DFT results

rhombohedral YI3 (R-3, no. 148), two-dimensional crystal, 1 layer by rev-vdW-DF2 → heat of formation -1.70 eV atom⁻¹
monoclinic MoIr4Cu3Al4 (C2, no. 5) by r²SCAN+SOC (remark: doubtful: it includes the strain energy of another functional's geometry) → heat of formation -0.34 eV atom⁻¹
monoclinic In2Al5GaTe4S4 (Cm, no. 8) by r²SCAN+D4 (remark: doubtful: it includes the strain energy of another functional's geometry) → heat of formation -0.60 eV atom⁻¹
orthorhombic LaPS (Pnma, no. 62) by DFT (PBEsol) → heat of formation -1.71 eV atom⁻¹
tetragonal YRh2Zn4 (P4_2/mnm, no. 136) by PET-OMat-S (machine-learned potential) → heat of formation -0.47 eV atom⁻¹
tetragonal Mg6ZnO7 (I4/mmm, no. 139) by MACE-MPA-0 (machine-learned potential) → heat of formation -2.63 eV atom⁻¹
orthorhombic Fr3KCl4 (Cmmm, no. 65) by LAK → heat of formation -2.20 eV atom⁻¹
orthorhombic Y8Bi2TeS5 (Immm, no. 71) by DFT (PBEsol) → heat of formation -1.64 eV atom⁻¹
rhombohedral Pb4SnS5 (R-3m, no. 166) by DFT (r2SCAN) (remark: doubtful: it includes the strain energy of another functional's geometry) → heat of formation -0.61 eV atom⁻¹
Fr3CuAg2Sb2 (C2/m) by DFT (PBEsol) → heat of formation -0.21 eV atom⁻¹
Mg3Cd4ZnO8 (Pmm2) by DFT (r2SCAN) → heat of formation -1.86 eV atom⁻¹
La2PtPd2 (Immm) by DFT (r2SCAN) → heat of formation -0.96 eV atom⁻¹
triclinic CsHg (P-1, no. 2) by hybrid DFT (HSE06) → heat of formation -0.22 eV atom⁻¹
orthorhombic Ba2In2AsP (Pmn2_1, no. 31) by hybrid DFT (HSE06) (remark: doubtful: it includes the strain energy of another functional's geometry) → heat of formation -0.91 eV atom⁻¹
monoclinic LaIn3Bi2 (C2/c, no. 15) by DFT (r2SCAN) → heat of formation -0.37 eV atom⁻¹
angelellite (Fe4As2O11) (P-1) by DFT (r2SCAN) (remark: not the ground state) → heat of formation -1.50 eV atom⁻¹